Computed values

compound & space group & functional & result & observed \\
\hline
AgTaS3 & Cmcm & HSE06 & theoretical least direct gap 0.89 eV; density 6.84 g/cm³; energy above competing phases 19 meV/atom & AgTaS3 (phase not stated): density 6.82 g/cm³ (orthorhombic, layered) \\
Sr2BN2(N3) & R-3m & r²SCAN & formation energy -0.81 eV per atom & - \\